DFT results

Formula	System	Theory	Remark	Quadrupole coupling C_Q of ⁶⁷Zn [MHz]	Field-gradient asymmetry η
In-Ga-Zn oxide (amorphous, 2:1:2 metal atomic ratio)	Zn atom (bonded to 5 O at 1.98 to 2.25 Å), pristine structure from quench run 6	r2SCAN meta-GGA	such values missed their lab check; a learned potential made the glass	14.9	0.39